PBEsol predicts that BaSrCuSi (R3m) has a net spin moment of 0.00 Bohr magnetons per atom.
a search for hops corrected in HSE06 (with a learned potential, which alone relaxed some or all structures) gives Zn$_{2}$Mo$_{3}$O$_{8}$ (No. 186) (remark: here with no correction for the supercell's size) an O vacancy migration barrier along the lowest-energy path (HSE06) of 1.73 eV.
r²SCAN+rVV10 predicts that AgCuSnTe$_{3}$(100) surface (No. 11) (remark: perhaps lowered by a distortion) has a surface energy per unit area of 0.43 J m⁻².
r2SCAN gives Sr$_{4}$HfO$_{6}$ (No. 167) a volume of 15.7 Å^3/atom.
r2SCAN gives the (20-3) surface of Sr8BiZr7O24 (P-1) a surface energy per unit area of 1.14 J m⁻².
r2SCAN gives Er$_{2}$Pd$_{5}$Au$_{5}$ (No. 12) a G of 42 GPa and an E of 115 GPa.
r²SCAN+rVV10 gives the (210) face of dimorphite (As$_{4}$S$_{3}$) a surface energy per unit area of 0.16 J m⁻².
HSE06 predicts that Sm$_{3}$SbO$_{7}$ (No. 63) (remark: 4f levels left out) has a calculated E$_{g}$ (direct) of 4.86 eV.
r²SCAN+rVV10 predicts that Ti$_{2}$CuIn(102) surface (No. 123) has a surface energy per unit area of 1.74 J m⁻².
r2SCAN gives the (001) surface of Nb7RhGa24 (P4/mmm) a surface energy per unit area of 1.26 J m⁻².
r2SCAN predicts that Nb$_{4}$AlC$_{3}$ MAX phase(0001) surface has a surface energy per unit area of 2.34 J m⁻².
r2SCAN predicts that D022 TaAl$_{3}$(112) surface (No. 139) has a H adsorption energy (r2SCAN) of -0.67 eV, a DFT-r2SCAN OH adsorption energy of -1.34 eV and a r2SCAN adsorption energy of H relative to that of OH of 0.67 eV.
r2SCAN gives Ni$_{2}$ZnGe$_{2}$ (No. 164) a G of 57 GPa and an E of 151 GPa.
a search for surface states (r²SCAN+rVV10) gives SrGa$_{2}$Te$_{4}$ (No. 66) a calculated intrusion of empty surface bands into the bulk gap of 0.00 eV, a calculated in-gap extent of occupied surface states above the bulk VBM of 0.00 eV and a calculated total extent of surface states into the band gap of 0.00 eV.
r2SCAN predicts that orthorhombic CaHfO$_{3}$(010) surface has a surface energy per unit area of 1.38 J m⁻².
r2SCAN gives FeB-type HfSi(211) surface (No. 62) a surface energy per unit area of 1.86 J m⁻².
HSE06 predicts that Cu2AlBTe4 (I-4) has a calculated E$_{g}$ of 1.90 eV.
r²SCAN+rVV10 gives Mg2GeSiN4 (Pmn21) a mass per unit volume of 3.85 g/cc, an E$_{hull}$ (compound itself excluded from the hull) of 54 meV per atom and an E$_{coh}$ of 5.01 eV per atom.
HSE06 gives MnIn$_{24}$Si$_{11}$S$_{36}$ (No. 1) a calculated E$_{g}$ of 1.15 eV.
r²SCAN+rVV10 predicts that Te$_{5}$O$_{4}$F$_{22}$(100) surface (No. 88) has a surface energy per unit area of 0.12 J m⁻².
r²SCAN+rVV10, against HSE06's band edges gives interstitial Cl in Bi4As2S3 (P-3m1) an energy separation between the deepest defect level and the nearest band edge of 0.06 eV.
HSE06 gives CaLaAlO4 (C2/m) a calculated E$_{g}$ (direct) of 5.25 eV, a calculated electronic band gap E$_{g}$ with SOC included of 4.94 eV, a mass per unit volume of 5.31 g/cc and an E$_{hull}$ (compound itself excluded from the hull) of 32 meV per atom.
r2SCAN gives Mn$_{4}$FeGe$_{3}$ (No. 188) a volume of 13.9 Å^3/atom.
r2SCAN gives Sc$_{4}$P$_{3}$Te(10$\bar{1}$2) surface (No. 194) a surface energy per unit area of 1.25 J m⁻².